DFT results

Task: estimate the transition-state theory on ωB97M-V//r2SCAN+rVV10 result for the reaction C3H9Si* + NH3 → C3H11NSi + H* at a full inhibitor layer of (dimethylamino)trimethylsilane (bound by SiMe3(NMe2) + H* → SiC3H9* + C2H7N; 2.8 per nm²) on amorphous SiO2 with 4.1×10¹⁴ OH/cm² (1.45 nm² supercell, gas pressure 10 Pa) (remark: r2SCAN+rVV10 missed its lab check on layers' densities and losses; one patch of a glass that a learned potential made; the slab has a lower form).
Answer: Arrhenius activation energy of the reaction from the adsorbed state (250 °C) 1.31 eV, log10 of the rate constant of the reaction from the adsorbed state in s⁻¹ (250 °C) -2.1, log10 of the reverse rate constant in s⁻¹ (250 °C) 4.8, Arrhenius activation energy of desorption of the gaseous product (250 °C) 0.69 eV, log10 of the rate constant of desorption of the gaseous product in s⁻¹ (250 °C) 11.6 and log10 of the reaction probability per collision (250 °C) -14.6